SevenNet-0 (machine-learned potential) gives hexagonal Sc4N2SbTe [P-6m2] a minimum optical phonon frequency ω_min at the Γ point (imaginary modes negative) of 64.62 cm-1.
GGA-PBEsol gives monoclinic lithium lanthanum scandium telluride Li2LaScTe4 [P2/m] (in the Li2LaYTe4 lattice) (remark: doubtful) an average high-frequency dielectric constant of 9.494 and a long-wavelength index of refraction (isotropic average) of 3.081.
GGA-PBEsol predicts that cubic Ru-Ir-Ga compound RuIrGa2 [Fm-3m] has an electronic density of states near the Fermi level (within about 0.2 eV) of 0.346 states/eV per atom, a directionally averaged bare plasma frequency of 6.623 eV and a product of resistivity and electron mean free path, averaged over directions of 10.52 10⁻¹⁶ Ω m².
r2SCAN50 predicts that orthorhombic Al5N3O3 [Pmm2] has a calculated band gap Eg of 8.4 eV.
MACE-MPA-0+D3(BJ) (machine-learned potential) predicts that Sb2SSeTe [P21/m] has an atomic volume of 28 Å³ per atom.
r2SCAN meta-GGA gives tetragonal Mo-Cu compound MoCu3 [P4/mmm] (in the TaCu3 lattice) an electronic density of states near the Fermi level (within about 0.2 eV) of 0.690 states/eV per atom, an average Fermi velocity of 4.389 10⁵ m/s, a directionally averaged bare plasma frequency of 6.045 eV, an unscreened plasma energy in the basal plane of 6.402 eV, a Drude ħω_p (c-axis component) of 5.260 eV and a product of resistivity and electron mean free path, averaged over directions of 7.674 10⁻¹⁶ Ω m².
r2SCAN meta-GGA gives tetragonal strontium calcium sulfide SrCa3S4 [P4/mmm] (+1.5% uniaxial deformation along [110]) (remark: without LO-TO splitting) a highest Γ-point phonon frequency of 294 cm-1.
OFR2 predicts that tetragonal Ir-Ni-Ga compound Ir2NiGa [P4/mmm] has an atomic volume of 13 Å³ per atom.
BLYP gives Ag3WO3F3 [R3] an atomic volume of 16 Å³ per atom.
r2SCAN meta-GGA predicts that Cs4KRb3Te4 [P-43m] has an ω_max(Γ) of the simulation cell of 86.88 cm-1 and an E_mix (ref. CsRbTe and CsKTe, both F-43m) of 0.308 meV per atom.
mBEEF predicts that rhombohedral Ge7Si [R3m] has a calculated band gap Eg of 0.6 eV.
HSE06 hybrid DFT gives Al7P2As3Sb2 [R3m] (+1.5% biaxial strain in the (10-10) plane) an atomic volume of 24 Å³ per atom.
MACE-MPA-0 (machine-learned potential) gives orthorhombic strontium palladium platinum oxide SrPdPt2O6 [Cmmm] (remark: without LO-TO splitting) a highest Γ-point phonon frequency of 577 cm-1.
PET-MAD-S 1.6+D3(BJ) (machine-learned potential) predicts that Sr3CaSe8 [P2] (+2.4% uniaxial strain along [001]) has a minimum optical phonon frequency ω_min at the Γ point (imaginary modes negative) of 50.91 cm-1.
HSE06 hybrid DFT gives orthorhombic Al5P4As [Imm2] (at 2 GPa) a calculated direct band gap of 2.085 eV.
r2SCAN meta-GGA predicts that tetragonal lanthanum nickel oxide La4Ni3O8 [I4/mmm] has an electronic density of states near the Fermi level (within about 0.4 eV) of 0.165 states/eV per atom and a largest on-site spin moment of 0.717 μB.